Computed values

clean Si0.75Ge0.25(001)-2×1, gain peak (mostly the antisymmetric P-H stretch of PH2 bonded to Si) in the infrared difference spectrum (after less before, reacting groups only, field normal to the surface, 20 cm-1 line width) of the step PH3(g) → PH2* + H* (at the two atoms of one dimer (bare Si and bare Si)), 2.4 nm² cell by r2SCAN+rVV10 (remark: not checked against measurements; the product may have lower forms) => IR band strength gained per cell, quoted for a single line with the same peak height 3.3 km/mol
interstitial H near the interface of amorphous Al2O3 on ZnO(11-20), 1.9 Å into the amorphous Al2O3 from interface 1, bonded to 1 O at charge +1, bonded to 1 Al at charge -1 by r2SCAN (remark: one site in one model; shallow levels aren't counted) => charge state stable throughout the band gap of ZnO 1 e
bilayer of MoSiGeN4 (N-Si-N-Mo-N-Ge-N from the bottom) in AbBcBbA BaAcAaB stacking, sites lettered from the bottom, anions in capitals by rev-vdW-DF2 (remark: not checked against measurements) => interlayer spacing d (between the facing atomic planes) 2.841 Å, electrostatic potential offset between vacuum plateaus (top minus bottom) -1130.6 mV, interlayer shear phonon frequency with the layers treated as rigid 22.3 cm⁻¹, interlayer breathing mode frequency in the rigid-layer approximation 31.2 cm⁻¹
Al$_{0.75}$Sc$_{0.25}$N (wurtzite), Zn content 4.17% and Zr content 4.17% of cation sites, stress-free, one quasi-random Al32Sc12Zr2Zn2N48 cell, uniform polarization reversal through the layered hexagonal structure by r2SCAN+rVV10 (remark: not checked against measurements) => energy barrier to polarisation reversal, ΔE$_{b}$ 101.1 meV per formula unit, relative energy of the reversed state (initial state = 0, dopants not redistributed) 11.0 meV per formula unit, half the switched polarization along c 112.8 μC/cm2
dissociation of adsorbed CH$_{3}$OH to adsorbed CH$_{3}$ and OH on the Mo(110) surface with CH$_{2}$CHCH$_{2}$ preadsorbed at a coverage of 2.7 nm⁻², 1.12 nm² cell by rev-vdW-DF2 (remark: not checked against measurements) => reaction energy for separately adsorbed reactants and products -1.73 eV
amorphous mixed oxide of indium, gallium and zinc in the atomic proportions 2:3:1, Ga atom (bonded to 4 O; 3.41 Å from the defect) at an O vacancy holding one H (charge +1; as H on metal; the missing O was bonded to 1 In and 2 Ga; nearest metals Ga at 1.8 Å, In at 1.9 Å, Ga at 2.8 Å, Ga at 3.3 Å and Ga at 3.4 Å) by HSE06 on r2SCAN geometries (remark: such values missed their lab check; a learned potential made the glass) => NQCC C_Q for Ga-71 22.4 MHz
step Al(C$_{2}$H$_{5}$)$_{3}$* + CuI* → Al(C$_{2}$H$_{5}$)$_{3}$I* + Cu* on the η2-CuAl(001) surface terminated by Al/Cu (setting b < c < a) by optB88-vdW//rev-vdW-DF2 (remark: this method puts whole depositions too far uphill) => reaction energy for separately adsorbed reactants and products 0.52 eV
diamond cubic Si, indium–gold defect pair (In$_\text{Si}$–Au$_\text{Si}$), charge 0, spin 1, about C3v symmetry, nucleus: Au with 3 Si at 2.40 to 2.41 Å and 1 In at 2.75 Å, part of the defect and with the most spin by HSE06 (remark: transition-metal guests' couplings missed their lab check; the ground state is unsure; the orbital term is left out, and may be large) => A(¹⁹⁷Au) principal value (smallest in magnitude) -34.1 MHz, principal component of the ¹⁹⁷Au HFC tensor with the middle absolute value -34.1 MHz, largest-magnitude ¹⁹⁷Au hyperfine A-tensor eigenvalue -65.8 MHz, core contribution to the ¹⁹⁷Au Fermi-contact term (A$_{1c}$) -2.54 MHz